First-principles data

compound & symmetry & method & remark & result \\
\hline
MoSeS/ZrS2 heterobilayer & - & r2SCAN+rVV10 with HSE06 band edges & this method failed a lab check: barrier for holes & band offset VBM(ZrS2) − VBM(MoSeS) -0.678 eV \\
MoTe2 (0001) (P6_3/mmc) on MnPS3 (001) (C2/m) & - & r2SCAN+rVV10 & - & work of separation W_sep 0.299 J/m²; shortest nearest-neighbour distance across the interface 3.88 Å; interface dipole Δ 0.103 eV \\
HfSi/GaAs (110) Schottky contact & - & r2SCAN & - & interface energy E_int 1.19 J/m² \\
Ia-3 Lu2O3(110) on P-4m2 InGaP2(112) [zincblende (110)] & - & r2SCAN+rVV10 & - & work of separation W_sep 0.797 J/m²; shortest nearest-neighbour distance across the interface 1.92 Å; interface dipole Δ -1.75 eV \\
Cr3Si (111) (Pm-3n) on a CaSnO3 (0001) (R-3) substrate & - & r2SCAN+rVV10 with HSE06 band edges & this method failed a lab check: a barrier's change between two metals on one substrate & electron barrier height -0.0850 eV; hole barrier height 4.89 eV \\
Fe2Co3 & I4/mmm & r2SCAN & - & ΔE_f -0.18 eV/atom \\
KTbS2 (10-14) (R-3m)/MgCl2 (0001) (P-3m1) interface & - & r2SCAN+rVV10 with HSE06 band edges & 4f levels left out & band offset VBM(KTbS2) − VBM(MgCl2) 3.84 eV; band offset CBM(KTbS2) − CBM(MgCl2) -0.0259 eV \\
PtCoO2 (0001) (R-3m) on LaInO3 (110) (Pnma), coincidence cell 2 & - & r2SCAN+rVV10 & this method failed a lab check: work of separation & work of separation W_sep 2.66 J/m² \\
Hf3S & #63 & r2SCAN & - & mass per unit volume 12.51 g/cm^3; formation energy ΔE_cp relative to the most competing phases 95 meV per atom; E_coh per atom 6.29 eV/atom; D(E_F) 0.60 per eV per atom \\
interface between Ba (110) and Al-terminated Ti2AlN (0001) (211 MAX structure) & - & r2SCAN+rVV10 & - & work of separation W_sep 1.51 J/m²; work of adhesion (capped at twice the metal surface energy) 0.798 J/m²; Young–Dupré contact angle 0 deg; interfacial distance 2.82 Å \\
Mg2Ge (110) (Fm-3m)/CdSe (110) (F-43m) interface & - & r2SCAN+rVV10 with HSE06 band edges & - & band offset VBM(Mg2Ge) − VBM(CdSe) 1.83 eV; band offset CBM(Mg2Ge) − CBM(CdSe) 0.865 eV \\
Ta (110) (Im-3m) on a CuInS2 (101) (I-42d) substrate & - & r2SCAN+rVV10 with HSE06 band edges & this method failed a lab check: a barrier's change between two metals on one substrate & electron barrier height 0.255 eV; hole barrier height 0.933 eV \\
Ca0.5Pb0.5Zr0.5Hf0.5O3/LaGaxY1−xO3 (x = 0.25) heterojunction, pseudomorphic on Ca0.5Pb0.5Zr0.5Hf0.5O3(001) & - & a dielectric-dependent hybrid + spin-orbit coupling & this method failed a lab check: barrier for electrons & band offset CBM(LaGa0.25Y0.75O3) − CBM(Ca0.5Pb0.5Zr0.5Hf0.5O3) 0.928 eV \\
ZnS1−xTex (x = 0.4375)/GaAs heterojunction, pseudomorphic on GaAs(110) & - & HSE06 + spin-orbit coupling & - & band offset VBM(ZnS0.5625Te0.4375) − VBM(GaAs) -0.522 eV; calculated bandgap of ZnS0.5625Te0.4375 2.20 eV; calculated bandgap of GaAs 1.30 eV \\
Pnma LaBO3(100) on P63/mmc MoSe2(0001), fit 2 & - & r2SCAN+rVV10 & - & work of separation W_sep 0.370 J/m²; shortest nearest-neighbour distance across the interface 2.82 Å; interface dipole Δ -0.0114 eV \\
InOCl/PdSe2 heterobilayer & - & r2SCAN+rVV10 with HSE06 band edges & this method failed a lab check: barrier for holes & band offset VBM(PdSe2) − VBM(InOCl) 2.74 eV \\
TaC (100) (Fm-3m) on TiN (100) (Fm-3m), coincidence cell 2 & - & r2SCAN+rVV10 & - & work of separation W_sep 1.14 J/m²; shortest nearest-neighbour distance across the interface 2.28 Å; contact potential difference Φ(TaC) − Φ(TiN) 0.756 eV \\
CoPt (100) (P4/mmm) on a HgCdTe2 (100) (P-4m2) [zincblende (110)] substrate & - & r2SCAN+rVV10 with HSE06 band edges & this method failed a lab check: a barrier's change between two metals on one substrate & electron barrier height -0.366 eV; hole barrier height 0.799 eV \\
Ir (100) (Fm-3m) on MgO (100) (Fm-3m) & - & r2SCAN+rVV10 & - & shortest nearest-neighbour distance across the interface 2.23 Å; interface dipole Δ 2.18 eV \\
Hf5N4 & #87 & r2SCAN & - & calculated band gap 0.00 eV \\
CdSe (110) (F-43m) on MnTiO3 (10-14) (R-3) & - & r2SCAN+rVV10 & - & work of separation W_sep 0.626 J/m²; shortest nearest-neighbour distance across the interface 2.23 Å; interface dipole Δ 0.160 eV \\
ZnS0.6875Te0.3125/Ge on GaAs(110) & - & HSE06 + spin-orbit coupling & - & band offset VBM(ZnS0.6875Te0.3125) − VBM(Ge) -1.17 eV; calculated bandgap of ZnS0.6875Te0.3125 1.95 eV; calculated bandgap of Ge 0.711 eV \\
Al (111) (Fm-3m) on KInTe2 (110) (I4/mcm), coincidence cell 2 & - & r2SCAN+rVV10 & - & shortest nearest-neighbour distance across the interface 3.26 Å; interface dipole Δ 1.24 eV \\
MgMo deposited on amorphous ZrO2 & - & r2SCAN & a learned potential made the glass & vacuum WF of the gate electrode with the dielectric removed 3.50 eV; unrelaxed W_sep 2.05 J/m² \\
Pt5Se4 (001) (P2_1/c) on a ZnSnP2 (110) (I-42d) substrate & - & r2SCAN+rVV10 with HSE06 band edges & this method failed a lab check: a barrier's change between two metals on one substrate & electron barrier height 1.09 eV; hole barrier height 0.625 eV \\
NaBr (100) (Fm-3m) on CaMg2N2 (0001) (P-3m1) & - & r2SCAN+rVV10 & - & work of separation W_sep 0.285 J/m²; shortest nearest-neighbour distance across the interface 2.90 Å; interface dipole Δ -0.180 eV \\
NiSi2 (111)/monolayer MoSe2 & - & r2SCAN+rVV10 & - & unrelaxed work of adhesion 0.379 J/m²; interlayer distance 3.10 Å; contact work function 4.66 eV; change in vacuum level upon adsorption of the 2D material -0.133 eV \\
interface between CuZn (110) and N-terminated Ta2N (11−21) (ε-Fe2N structure) & - & r2SCAN+rVV10 & - & work of separation W_sep 2.03 J/m²; work of adhesion (capped at twice the metal surface energy) 2.03 J/m²; Young–Dupré contact angle 75.0 deg; interfacial distance 1.49 Å \\
Rh3Nb on amorphous SiO2 & - & r2SCAN with HSE06 band edges & a learned potential made the glass; doubtful & hole barrier height 4.92 eV \\
V2Se9 (110) (C2/c)/BaSnO3 (100) (Pm-3m) interface & - & r2SCAN+rVV10 with HSE06 band edges & - & band offset VBM(V2Se9) − VBM(BaSnO3) 1.61 eV; band offset CBM(V2Se9) − CBM(BaSnO3) 0.559 eV \\
PbBiVO5 & P-1 & r2SCAN & - & shear modulus G 18 GPa; Young's modulus 42 GPa \\
RbLaO2 (0001) (R-3m)/Si (100) (Fd-3m) interface, coincidence cell 3 & - & r2SCAN+rVV10 with HSE06 band edges & - & band offset VBM(RbLaO2) − VBM(Si) -0.445 eV; band offset CBM(RbLaO2) − CBM(Si) 3.18 eV \\